DFT (PBEsol) run on In cluster with 3 atoms on a free-standing MoS2 single layer containing V_S at one in 16 top S sites, most favorable adsorption geometry found, cluster unreacted with the surface (remark: the same calculation in r2SCAN+rVV10 missed its lab check; a much lower form may have been missed; the flat form isn't level) finished: E_b/n relative to isolated gas-phase atoms (positive = bound) = 2.42 eV
r²SCAN+rVV10//rev-vdW-DF2 run on orthorhombic TiSi (Pnma), (210)-oriented surface, outer planes as cut: Ti2/Si2/Si2/Ti2 at depths of 0.0/0.1/1.8/1.9 Å, axes: 6.5 × 3.6 × 5.0 Å (remark: not checked against measurements) finished: specific surface energy = 2.82 J m-2
HSE06 on r²SCAN+rVV10 geometries run on freestanding (100)-oriented HfO2 thin film 6 cation layers thick, cut from the ferroelectric orthorhombic Pca2_1 phase, polar along c, each face carrying 1 NH3 per 25 Å² surface cell (remark: not checked against measurements) finished: specific surface energy (mean of both faces, relative to the crystal and free NH3 at 0 K) = 0.88 J m-2, relative energy (references: bulk monoclinic P21/c and free NH3, 0 K) = 303.0 meV per cation, bulk energy of the parent phase with respect to monoclinic P21/c bulk = 72.4 meV per cation, total-energy change on adsorption per NH3 added to the pristine slab (negative if stabilizing) = -1.021 eV
DFT (r2SCAN) run on cubic Cu (Fm-3m), suspended (110)-oriented film, 5.06 nm in thickness,, 40-layer slab at 300 K, current in the [001] direction (remark: not checked against measurements) finished: ballistic conductance per unit width = 64.4 G₀/nm, area-normalized ballistic conductance = 0.987 ×10¹⁵ S/m², ballistic conductance per unit area relative to bulk = 0.892, relative conductivity σ/σ_bulk (constant-τ approximation, same τ for both) = 0.819
r²SCAN+rVV10 run on Ca/V co-doped rocksalt AlN with 25% Ca and 12.5% V on the cation sites, fully relaxed Al30Ca12V6N48 supercell, one special quasi-random structure finished: mean q_B(Al) = 2.50 e, mean q_B(V) = 1.97 e, mean q_B(Ca) = 1.42 e, mean q_B(N) = -2.16 e
r²SCAN-D4//ωB97X-D3(BJ) run on reaction SnF3(OH)(g) + e⁻ → SnF2(OH)⁺(g) + F⁻(g) + e⁻ (remark: not checked against measurements) finished: 0 K thermochemical threshold energy = 10.71 eV
hybrid DFT (HSE06) run on interstitial hydrogen near the interface of SiO2 with Si0.75Ge0.25(001) pseudomorphically strained to Si, 1.9 Å into the amorphous SiO2 from interface 2, bonded to 1 O at charge +1, bonded to 1 Si at charge -1, Fermi level at the VBM of Si0.75Ge0.25, against H2 molecules (remark: one site in one model; a lower state of another sort isn't counted; the H stays a proton, with its electrons on the stack's own atoms; not checked against measurements) finished: E_f (q = 0) = 1.50 eV
transition-state theory on r²SCAN+rVV10 run on methylated amorphous SiO2 with 2.8 × 10¹⁴ Si-CH3/cm² and 1.4 × 10¹⁴ OH/cm² (SiOCH model), reaction OH* + MeSH → SMe* + H2O (MeSH = methanethiol), supercell area 1.45 nm², p_gas = 10 Pa (remark: this method missed its lab check on sticking probabilities; one patch of a glass that a learned potential made; the slab may have a lower form; with estimated vibrations) finished: common logarithm of the net per-site reaction rate in s⁻¹ at 150 °C, competition from other reactions ignored = -12.9, common logarithm of the net per-site reaction rate in s⁻¹ at 250 °C, competition from other reactions ignored = -10.5, common logarithm of the net per-site reaction rate in s⁻¹ at 350 °C, competition from other reactions ignored = -8.8, common logarithm of the net per-site reaction rate in s⁻¹ at 450 °C, competition from other reactions ignored = -7.6
ωB97M(2) with measured sublimation enthalpies and rev-vdW-DF2's formation energy of the solid run on reaction TaCp(CO)4(g) + 2 SiH3CH3(g) → TaSi2(s) + 7/3 CH3CCH(g) + 4 CO(g) + 23/6 H2(g) (remark: the same calculation in ωB97M-V missed its lab check) finished: change in enthalpy on reaction, ΔH, at 298 K = 5.59 eV
HSE06-D3(BJ)//r²SCAN+rVV10 run on amorphous Si3N4 with 4.3 NH2 and 4.3 NH per nm², reaction N-H* + Mo(NtBu)2(NMe2)2 → N-Mo(NtBu)2(NMe2)* + HNMe2 (Mo(NtBu)2(NMe2)2 = bis(tert-butylimido)bis(dimethylamido)molybdenum) at a full inhibitor layer of acetic acid (bound by AcOH + NH2* → C2H3O2* + NH3; 4.3 per nm²), less one molecule per cell,, 1.16 nm² cell (remark: not checked against measurements; its edge-sharing tetrahedra may be unusually reactive; one patch of a glass that a learned potential made; the slab has a lower form) finished: final-state energy with products adsorbed, relative to reactants at infinite separation = 0.44 eV
DFT (r2SCAN) run on w-ZnO:Ca with Ca at 25% of cation sites, film orientation (0001), +1% biaxial strain, Zn36Ca12O48 simulation cell, one quasi-random structure (remark: not checked against measurements) finished: clamped static relative permittivity perpendicular to the c axis = 8.62, static k value along c at fixed strain = 10.91
PBEsol (partly with r²SCAN force constants) + T-matrix and Boltzmann transport run on ZnInGaO4 (R3m), Mg on Ga's site, ordered model, charge -1, no free-carrier scattering, 1e20 defects/cm³ (remark: the same calculation in r2SCAN missed its lab check on dopants that give free carriers; the defect's scattering is probably a little low; the real, disordered material conducts heat much less well) finished: average rate of phonon scattering by defects at 0.5 THz = 0.0060 ns⁻¹, average rate of phonon scattering by defects at 1 THz = 0.086 ns⁻¹, average rate of phonon scattering by defects at 1.5 THz = 0.40 ns⁻¹, average rate of phonon scattering by defects at 2 THz = 1.2 ns⁻¹, average rate of phonon scattering by defects at 3 THz = 6.9 ns⁻¹, average rate of phonon scattering by defects at 4 THz = 15 ns⁻¹
DFT-LDA run on 5-layer stack of BN in Ab Bc Ab Bc Ab stacking, registry given bottom first, anions in caps (remark: not checked against measurements; the LDA lacks long-range dispersion) finished: interlayer binding energy per van der Waals gap = 10.30 meV/Å²
HSE06 on r²SCAN geometries (VASP) run on cubic AlN (F-43m), substitutional In on the Al site at the (111) intrinsic stacking fault, q = 0, with respect to the same defect in the bulk (remark: not checked against measurements) finished: site energy ΔE in a hexagonal (h) stacking environment, 0.3 Å from the centre of the planar defect towards the cation-terminated face = 0.149 eV, segregation energy E_seg (negative if favourable) in locally hexagonal stacking, 2.2 Å from the fault centre on the anion-face side = 0.062 eV, site energy at 4.7 Å from the fault center toward the anion face (cubic stacking) = -0.004 eV
ωB97M(2) with measured sublimation enthalpies and rev-vdW-DF2's formation energy of the solid run on reaction Ru(acac)2(CO)2(g) + 10 SiHCl3(g) → RuSi(s) + 5 SiCl4(g) + 4 SiCl2(g) + 5 C2H2(g) + 2 CO(g) + 2 H2(g) + 2 HCl(g) + 4 H2O(g), acac: acetylacetonate (remark: the same calculation in ωB97M-V missed its lab check) finished: change in enthalpy on reaction, ΔH, at 298 K = 18.32 eV
r²SCAN + T-matrix run on diamond cubic Si, H at a substitutional site (H_Si), relaxed off-site H, interstitial–vacancy-like configuration, defect charge +1 (remark: not checked against measurements; rough, as an atom is too loosely held to be harmonic) finished: ν_res for phonon scattering = 2.0 THz
scalar-relativistic ωB97M-V run on Lu–Tl pair (neutral atoms, isolated), lowest electronic state found, relative to the separated-atom limit (remark: not checked against measurements) finished: E_int at R = 1 Å = 319.9 eV, E_int at R = 1.1 Å = 204.0 eV
r²SCAN+rVV10 run on Mo(110) (clean surface), reaction Mo(MeCp)(CO)2(NO) → O* + C8H7MoNO2* (Mo(MeCp)(CO)2(NO) = dicarbonyl(methylcyclopentadienyl)(nitrosyl)molybdenum), 1.12 nm² supercell (remark: not checked against measurements) finished: reaction energy from the separated reactants to the adsorbed products, with the surface annealed = -10.72 eV
scalar-relativistic r²SCAN run on Mo–Tl pair (neutral atoms, isolated), lowest electronic state identified finished: energy difference ΔE between the second-lowest and lowest electronic configurations found at a separation of 0.4 Å = 0.84 eV, energy difference ΔE between the second-lowest and lowest electronic configurations found at a separation of 0.5 Å = 0.19 eV, energy difference ΔE between the second-lowest and lowest electronic configurations found at a separation of 0.6 Å = 0.51 eV, energy difference ΔE between the second-lowest and lowest electronic configurations found at a separation of 0.7 Å = 0.53 eV, energy difference ΔE between the second-lowest and lowest electronic configurations found at a separation of 0.8 Å = 0.46 eV, energy difference ΔE between the second-lowest and lowest electronic configurations found at a separation of 0.9 Å = 0.45 eV
r²SCAN+rVV10//rev-vdW-DF2 run on solid Ga(C4H10NO)(Me)2 (C4H10NO has SMILES CNCCC[O-]), crystal of discrete molecules, P21, 2 f.u. per primitive cell (remark: the same calculation in rev-vdW-DF2 missed its lab check on differences between like compounds) finished: magnitude of the static lattice energy (vibrations neglected) = 121.4 kJ/mol, sublimation enthalpy ΔH_sub at 298 K = 116.3 kJ/mol
ωB97M-V//r²SCAN+rVV10 run on InP(100)-(2×2), ending in P dimers with one H each, etch step *In + *PH + HCl(g) + H2O(g) → *In-Cl + *PH-H + H2O(g) (HCl splitting its H-Cl bond over In and PH, with H2O as the proton's relay), 1.39 nm² surface cell (remark: not checked against measurements; a lower path may exist) finished: activation barrier relative to the adsorbed state = 0.84 eV, relative energy of the transition state, with the separated reactants as zero = 0.08 eV, E_a,rev (from the adsorbed products) = 1.33 eV
RPBE//r²SCAN+rVV10 run on adsorbate-free Si(001)-(2×1), reaction AsH3(g) → AsH2* + H* (dissociative adsorption; AsH2 goes to the Si atom and H to the C atom) at the two atoms of one dimer (bare Si and bare C), 2.36 nm² surface cell (remark: not checked against measurements) finished: pre-reaction adsorption energy, negative when bound = -0.19 eV, reaction energy relative to the separated reactants = -2.02 eV
transition-state theory with Eckart tunneling on r²SCAN-D4//ωB97X-D3(BJ) run on gas-phase reaction Ta((CH3)3CN)(N(CH3)2)3 + H2O → Ta((CH3)3CNH)(N(CH3)2)3(OH) (remark: not checked against measurements; may be far slower at low pressure) finished: log10 rate constant (cm3 molecule-1 s-1, 100 °C, high-P limit) = -13.7, log10 rate constant (cm3 molecule-1 s-1, 200 °C, high-P limit) = -13.6, log10 rate constant (cm3 molecule-1 s-1, 300 °C, high-P limit) = -13.5, log10 rate constant (cm3 molecule-1 s-1, 400 °C, high-P limit) = -13.4
transition-state theory on r²SCAN+rVV10 run on Ru(0001) (clean surface), (cyclopentadienyl)tris(dimethylamido)hafnium adsorbed on a full inhibitor layer of trimethoxy(propyl)silane (bound by Si(nPr)(OMe)3 → SiC6H15O3* + ½ H2; 1.9 per nm²), 1.57 nm² supercell (remark: not checked against measurements; with estimated vibrations) finished: Arrhenius parameter E_a of molecular desorption at 250 °C = 0.67 eV, log10 of the desorption prefactor of the molecularly adsorbed species in s⁻¹ at 250 °C = 19.1, log10 of the rate coefficient for molecular desorption in s⁻¹ at 150 °C = 11.0, log10 of the rate coefficient for molecular desorption in s⁻¹ at 250 °C = 12.6
r²SCAN-D4//PBE0-D3(BJ) run on gas-phase reaction SiHMe(OEt)2 + H2O → SiH(OH)(OEt)2 + CH4 finished: reaction enthalpy ΔH_r at T = 298 K = -114.8 kJ/mol
ωB97M-V/SMD//B3LYP-D4 run on Si-N bond breaking by H2O in the water-solvated Si(NH2)3-NHBH2 cluster model of SiBN, neat H₂O, associative path, 3 added explicit H₂O (remark: this method missed its lab check; probably overstates the barrier, as another protonated group would leave first; ωB97M-V's Si-N barriers are far below those from measured etch rates) finished: activation free energy at 25 °C (largest rise from the reactants or any earlier minimum, on or off the pathway) = 98.2 kJ/mol, log10 of the Eyring rate constant per bond (s⁻¹) in pure water at 25 °C = -4.4
r²SCAN on r²SCAN+rVV10 geometries run on a-TiO2, one H2 molecule, bottleneck of one cell, ring = 5 Ti + 5 O, d(bottleneck center–nearest atom) = 1.83 Å in the unperturbed host, guest–host d_min = 1.97 Å for H···O (remark: not checked against measurements; a learned potential made the glass; for the intact gas, which may also react with the glass) finished: E_a for permeation (highest transition state on the easiest route through the glass vs. the free gas) = 1.69 eV, bottleneck energy of the easiest diffusion path through the glass, relative to the most stable site = 1.37 eV
r²SCAN ΔSCF on r²SCAN+rVV10 geometries run on OH-terminated bixbyite In2O3(111) with a bridging OH density of 3.4 nm⁻², surface O atom (bonded to H and 2 In; level with the surface's top heavy atom; one of 3 alike) finished: O 1s core ionization energy (vacuum-level reference, calibrated using one measured peak) = 535.39 eV, ΔBE(O 1s) vs. the substrate peak = 1.52 eV, initial-state term of ΔE_B(O 1s) relative to the substrate line = 0.35 eV, final-state (screening) contribution to the O 1s binding energy shift from the substrate line = 1.17 eV
hybrid DFT (HSE06) run on tin on the gallium site with added hydrogen near the interface of a-Al2O3 on a-InGa3Zn2O8, z = 0.7 Å into amorphous InGa3Zn2O8, with z = 0 at interface 1 (remark: one site in one model; shallow levels aren't counted) finished: thermodynamically stable charge state with E_F at the valence band maximum of amorphous InGa3Zn2O8 = 2 e, charge state of lowest formation energy at the conduction band minimum of amorphous InGa3Zn2O8 = 0.00 e
B2GP-PLYP-D3(BJ)//ωB97X-D3(BJ) run on gas-phase dissociative ionization e⁻ + TeCl(NHMe) → TeCl + NHMe⁺ (rearranged) + 2 e⁻ (remark: not checked against measurements) finished: 0 K thermochemical threshold energy = 8.14 eV
scalar-relativistic r²SCAN run on neutral Si atom interacting with a second neutral Si atom in vacuum, interaction energy as a fraction of the bare internuclear repulsion, lowest state identified (remark: not checked against measurements) finished: screening function at r = 0.4 Å = 0.136, screening function at r = 0.45 Å = 0.118, screening function at r = 0.5 Å = 0.0978, screening function at r = 0.6 Å = 0.0659, screening function at r = 0.7 Å = 0.0457, screening function at r = 0.8 Å = 0.0328
r²SCAN+rVV10 run on antipolar o-ZrO2 (100) film (Pbca, freestanding, 6 cation layers thick), Miller indices referred to a 10.1 × 5.3 × 5.1 Å cell, clean surface (remark: the same calculation in HSE06 missed its lab check; the k-mesh can miss a band edge) finished: ionisation energy from the bulk band edge (mean of both faces) = 7.77 eV